crystal  theory  remark  result  experiment
tetragonal NbAs(101)/tetragonal GdVO4(100) contact  r2SCAN+rVV10 with HSE06 band edges  this method failed a lab check: a barrier's change between two metals on one substrate; 4f levels left out  n-type Schottky barrier 0.448 eV; p-type Schottky barrier 4.01 eV  -
Pd/CdS(000-1)  r2SCAN with HSE06 band edges  this method failed a lab check: a barrier's change between two contacts on one III–V crystal; this method failed a lab check: a barrier's change between two nitrides or other such compounds on Si or Ge  n-type Schottky barrier 0.355 eV; p-type Schottky barrier 1.81 eV  Pd on CdS: Schottky barrier for electrons = 0.62 eV (300 K, n-type, chemically prepared surface, photoelectric)
Fm-3m ScSe(100) on Pnma Sb2S3(101), fit 2  r2SCAN+rVV10 with HSE06 band edges  this method failed a lab check: a barrier's change between two metals on one substrate  n-type Schottky barrier 0.190 eV; p-type Schottky barrier 1.59 eV  -
Rh2Si/Ge(100)  r2SCAN with HSE06 band edges  this method failed a lab check: a barrier's change between two contacts on one III–V crystal; this method failed a lab check: a barrier's change between two nitrides or other such compounds on Si or Ge  n-type Schottky barrier 0.625 eV; p-type Schottky barrier 0.0280 eV  -
monoclinic CuAl(001)/cubic NiO(100) contact  r2SCAN+rVV10 with HSE06 band edges  this method failed a lab check: a barrier's change between two metals on one substrate  n-type Schottky barrier 1.81 eV; p-type Schottky barrier 2.82 eV  -
Zr5Ge3/Si(111)  r2SCAN with HSE06 band edges  -  n-type Schottky barrier 0.554 eV; p-type Schottky barrier 0.565 eV  -
cubic CuAu3(110)/cubic ZnGa2O4(110) contact, fit 2  r2SCAN+rVV10 with HSE06 band edges  this method failed a lab check: a barrier's change between two metals on one substrate  n-type Schottky barrier 1.13 eV; p-type Schottky barrier 3.29 eV  -
cubic Ni(110)/orthorhombic SrY2O4(001) contact  r2SCAN+rVV10 with HSE06 band edges  this method failed a lab check: a barrier's change between two metals on one substrate  n-type Schottky barrier 2.04 eV; p-type Schottky barrier 3.26 eV  -
MgGa2O4(001) (spinel structure)–Cu(111) interface  r2SCAN+rVV10 with HSE06 band edges  -  n-type Schottky barrier 1.76 eV  -
Pt(111) on CaWO4(112) (scheelite structure)  r2SCAN+rVV10 with HSE06 band edges  -  n-type Schottky barrier 2.37 eV  -
hexagonal LaZn5(0001)/rhombohedral LaAlO3(0001) contact  r2SCAN+rVV10 with HSE06 band edges  this method failed a lab check: a barrier's change between two metals on one substrate  n-type Schottky barrier 1.67 eV; p-type Schottky barrier 3.58 eV  -
TiSi/AlGaSb2(110)  r2SCAN with HSE06 band edges  this method failed a lab check: a barrier's change between two contacts on one III–V crystal; this method failed a lab check: a barrier's change between two nitrides or other such compounds on Si or Ge  n-type Schottky barrier 0.494 eV; p-type Schottky barrier 0.354 eV  -
Pd(111) on In2O3(0001) (corundum structure)  r2SCAN+rVV10 with HSE06 band edges  -  n-type Schottky barrier 0.683 eV  -
orthorhombic YGe(001)/tetragonal BaTiO3(110) contact, fit 4  r2SCAN+rVV10 with HSE06 band edges  this method failed a lab check: a barrier's change between two metals on one substrate  n-type Schottky barrier 0.0166 eV; p-type Schottky barrier 3.27 eV  -
La2O3(0001) (A-type sesquioxide structure)–Au(111) interface  r2SCAN+rVV10 with HSE06 band edges  -  n-type Schottky barrier 3.07 eV  -
IrSi/InAlAs2(001)  r2SCAN with HSE06 band edges  this method failed a lab check: a barrier's change between two contacts on one III–V crystal; this method failed a lab check: a barrier's change between two nitrides or other such compounds on Si or Ge  n-type Schottky barrier 0.523 eV; p-type Schottky barrier 0.837 eV  -